{"formula": "tetragonal Mg4Ca5Sr", "sg": "P4/mmm, tetragonal", "xc": "SevenNet-l3i5 (machine-learned potential)", "softest optical mode frequency at q = 0 (negative if unstable) [cm⁻¹]": 38.97}
{"formula": "rhombohedral In4Cu15FeMg4", "sg": "R3m, rhombohedral", "xc": "AM05", "DOS within ~0.4 eV of E_F [states/eV per atom]": 0.478, "spin polarization around the Fermi energy [%]": -13.98, "highest spin magnetic moment among all atomic sites [Bohr magnetons]": 2.526}
{"formula": "monoclinic GaZnAgSe3", "sg": "Cm, monoclinic", "case": "(010) slab, d_slab = 10.0 Å", "xc": "hybrid DFT (HSE06)", "E_vac − E_CBM [eV]": 3.9}
{"formula": "Nb6CN2", "sg": "P-31m", "xc": "r2SCAN+SOC", "DOS within ~0.2 eV of E_F [states/eV per atom]": 0.337}
{"formula": "cubic Ir7Y4Ge6", "sg": "Im-3m, cubic", "xc": "SCAN+rVV10", "DOS within ~0.4 eV of E_F [states/eV per atom]": 0.348}
{"formula": "triclinic KHSe3", "sg": "P-1, triclinic", "xc": "DFT-PBEsol", "compression modulus [GPa]": 15}
{"formula": "rhombohedral Sc2YN", "sg": "R-3m, rhombohedral", "case": "neutral Y antisite on the Sc site (Y_Sc), pure-element reservoirs, 36-atom supercell", "xc": "PET-OMAD-S (machine-learned potential)", "energy of formation [eV]": 0.3}
{"formula": "rhombohedral Zn5S2SeTe2", "sg": "R3m, rhombohedral", "case": "(11-20) slab, d_slab = 8.1 Å", "xc": "DFT (r2SCAN)", "E_vac − E_CBM [eV]": 3.3}
{"formula": "ZnSn2Bi", "sg": "R3m", "case": "(11-20) surface, 8.7 Å film", "xc": "DFT-PBEsol", "computed bandgap [eV]": 0.0}
{"formula": "orthorhombic Ga2PtZr", "sg": "Pnma, orthorhombic", "xc": "HSE12", "DOS within ~0.4 eV of E_F [states/eV per atom]": 0.145}
{"formula": "tetragonal Hg2CuBS4", "sg": "I-4, tetragonal", "case": "Zn substituting for Hg (Zn_Hg) (site 1 of 2), 1-in-8 replacement", "xc": "HISS+SOC", "computed largest E_g near the Fermi energy [eV]": 2.055, "computed HOMO-LUMO gap [eV]": 2.055}
{"formula": "B3As2Sb", "sg": "I-4m2", "case": "Si substituting for As, 1 in 10", "xc": "DFT-PBEsol", "energy of substitution [eV]": 0.4}
{"formula": "Sr4RuFe3O12", "sg": "P4/mmm", "case": "neutral Fe vacancy (site 1 of 3), 40-atom cell", "xc": "r2SCAN+rVV10", "DOS within ~0.4 eV of E_F [states/eV per atom]": 0.204, "spin polarization around the Fermi energy [%]": 53.69, "M_tot per cell [Bohr magnetons]": 23.84, "highest spin magnetic moment among all atomic sites [Bohr magnetons]": 2.969}
{"formula": "rhombohedral Zn4HgS2Te3", "sg": "R3m, rhombohedral", "case": "(11-20) slab, d_slab = 8.3 Å", "xc": "DFT (LDA)", "E_vac − E_CBM [eV]": 3.8}
{"formula": "hexagonal Ni3Ru3Mo2", "sg": "P-6m2, hexagonal", "case": "Pt substituting for Ru (Pt_Ru), 1-in-9 replacement", "xc": "DFT (r2SCAN)", "cell length a [Å]": 5.361, "c lattice constant [Å]": 4.174, "average distance from the impurity site to the 12 nearest atoms [Å]": 2.660, "volumetric strain based on volume per atom [%]": 0.518}
{"formula": "La2Rh3ZnSi4", "sg": "P-4m2", "xc": "DFT (r2SCAN)", "DOS within ~0.4 eV of E_F [states/eV per atom]": 0.589}